Formula & Symmetry & System & Theory & Remark & Result & experimental value \\
\hline
NbWSe3S & Cm, monoclinic & 2D form, 1-layer & PBE+D3(BJ) & - & vacuum work function 5.5 eV & - \\
WMoB4 & R3m & neutral B vacancy (site 3 of 4), 24-atom cell, from the pure elements & SevenNet-0 (machine-learned potential) & - & defect formation energy 0.4 eV & - \\
AlSb & F-43m & (110) surface, 17.6 Å film & HSE06@PBE & - & calculated Eg^dir 1.829 eV & bulk AlSb (zincblende, F-43m): smallest direct gap = 2.22 eV (298 K, electroreflectance) \\
P2Se3 & P2_1/c, monoclinic & 2D form, 2 layers thick & PBE+D3(BJ) & - & valence band maximum below the vacuum level 5.3 eV & - \\
BiSbTe3 & - & neutral Bi vacancy in a sheet, 20-atom cell & DFT-PBE & doubtful & vacuum work function 5.2 eV & - \\
AgCuIn4 & I422, tetragonal & Mg_{Ag} center, x_Mg = 25% & DFT-r2SCAN & - & average distance from the dopant site to its 10 nearest neighbors 2.900 Å; relative change in volume per atom 0.926 % & - \\
hexagonal MoP & - & (11-20) slab, slab thickness = 4.9 Å & PET-OMAD-S (machine-learned potential) & - & surface formation energy 2.5 J/m^2 & - \\
delafossite PdCoO2 & R-3m & (11-20) surface, 8.6 Å film & DFT-PBE & - & mean nearest-neighbour distance 1.908 Å; distance between the top and bottom atomic planes of the slab 7.128 Å; smallest interatomic separation 1.845 Å & - \\